Simulation summary

silylated SiO₂ (α-cristobalite, (101) face) with 2.4 –OSi(CH₃)₃ and 2.4 residual OH per nm², C atom (in C4H8O; bonded to 3 H and C) of reacted butanal (turned into C5H11O (with CH3 from the slab, on Si)), surface concentration Γ = 0.61 nm⁻² by PBEsol ΔSCF on r2SCAN+rVV10 geometries (remark: not checked against measurements; one of several forms of this termination; other products may be lower) -> core-level C 1s binding-energy shift (relative to C bonded to 3 H and C in gaseous butanal) -0.97 eV